DFT results

With r2SCAN, we obtain for an O atom (bonded to 2 In and 2 Zn; 3.46 Å from the defect) at interstitial H (charge -1; as a hydroxyl; nearest metals Ga at 2.5 Å, In at 2.6 Å, Zn at 2.8 Å, Zn at 2.9 Å and In at 3.1 Å) in InGaZnO4 in the amorphous state (remark: such values missed their lab check; a learned potential made the glass; it may ionize in a larger cell; metals trap two of the electrons, and in HSE06 such forms are almost never as stable as charge +1) a NQCC C_Q for ¹⁷O of -2.75 MHz and an EFG tensor asymmetry of 0.86.

Calculations on thermal ALD of NiSi on Ni/Si-terminated NiSi(111) from NiCp(NO), then SiCl4, then H2 (doses: 10 Pa for 2 s then 100 Pa for 10 s then 100 Pa for 10 s, with 5 s purges) with a mean-field microkinetic model on optB88-vdW//rev-vdW-DF2 (worse than guessing on published processes) (remark: this model missed its lab check; the model has no sink for the precursor's carbon, so any that stays limits growth; saturation is unsure, as dense layers rebuild the surface; no growth of NiSi, with solid Si3N4 favoured; that may be false, as this functional puts deposition too far uphill; not yet steady) yield a net Ni GPC at 100 °C of 0.00 atoms/nm² and a net Si GPC at 100 °C of 0.00 atoms/nm².

With ωB97X-D3(BJ), we obtain for gaseous AgH⁺ (doublet, cation of: silver monohydride) an interatomic distance d(Ag-H) of 1.696 Å.

Calculations on an Al atom (bonded to 2 C and Cl) of intact adsorbed AlMe2Cl on adsorbate-free Al(111) (adsorbed at an areal density of 0.91/nm²) with r2SCAN+rVV10 yield an interatomic distance between bonded Al and C atoms of 1.97 Å, an interatomic distance between bonded Al and Cl atoms of 2.30 Å and a height above the topmost non-hydrogen atom of the adsorbate-free surface of 2.6 Å.

Calculations on the gas-phase ion-pair formation e⁻ + Hf(OiPr)2 → Hf(OiPr)⁺ + OiPr⁻ + e⁻ with B2GP-PLYP-D3(BJ)//ωB97X-D3(BJ) (remark: not checked against measurements) yield a thermochemical reaction threshold ΔE(0 K) of 9.47 eV.

With HSE06 (relaxed in HSE06), we obtain for self-trapped holes (a peroxide at charge +2) in amorphous In-Zn oxide (In:Zn = 1:3) (on atoms within a few Å of an O site at the top of the valence band, originally bonded to Zn at 1.98 Å, Zn at 1.98 Å, In at 2.07 Å, Zn at 2.14 Å, Fermi level at the conduction band minimum, against the perfect film) (remark: a learned potential made the glass; not checked against measurements, and a related check on crystals missed; one site in one model) a ΔE_f (charge +2) of 2.68 eV and a ΔE_f (charge +1) of 1.62 eV.

With r2SCAN, we obtain for an O atom (bonded to 3 Ga at 1.86 to 1.96 Å) in In-Ga-O in the amorphous phase (In:Ga at. ratio 1:2) (pristine, quenched model 1) (remark: such values missed their lab check; a learned potential made the glass) a NQCC C_Q for ¹⁷O of 4.98 MHz and an EFG tensor asymmetry of 0.67.

Calculations on TaNi2TeSe (space group Pnma) (r2SCAN-relaxed structure, b < a < c) with r2SCAN + Boltzmann transport with a constant mean free path (remark: not checked against measurements; without dispersion, so weakly bound layers or chains may lie too far apart) yield an orbital magnetoresistance with the field perpendicular to the current (three-axis average, field × mean free path = 100 T nm) of 1.9 %, an orbital magnetoresistance with the field perpendicular to the current (three-axis average, field × mean free path = 1000 T nm) of 46 %, a longitudinal orbital magnetoresistance Δρ/ρ at Bℓ = 100 T nm, averaged over three axes of 1.4 % and a longitudinal orbital magnetoresistance Δρ/ρ at Bℓ = 1000 T nm, averaged over three axes of 17 %.